Simulation summary

Within r²SCAN, a (110) slab of orthorhombic Mn$_2$C (Pnnm) is found to have a surface formation energy of 1.95 J/m².
orthorhombic PdMo$_2$B$_2$ (Pmmn) was studied in r²SCAN, where its net magnetization equals 0.00 μB per atom.
Within r2SCAN+rVV10, cubic Al$_5$Cu$_3$As$_2$Se$_6$ (I2$_1$3) is found to have an incompressibility of 75 GPa.
Within r²SCAN, VRe2 (I4/mmm) is found to have a crystal density of 16.60 g/cc, a cohesive energy E$_c$ of 6.84 eV/atom and a DOS(E$_F$) of 0.66 per eV per atom.
monoclinic Au$_3$PdMo$_7$V (C2/m) was studied in r²SCAN, where its theoretical bandgap energy equals 0.00 eV.
tetragonal Ru$_4$LaCsAs$_4$ (P4mm) was studied in r²SCAN, where its volume equals 22.0 Å3/atom.
A (211) slab of alpha-Bi$_4$Rh was studied in r2SCAN+rVV10, where its surface formation energy equals 0.62 J/m².
Within r2SCAN+rVV10, the (120) surface of Be2TeSe (Pna21) is found to have a surface formation energy of 0.57 J/m².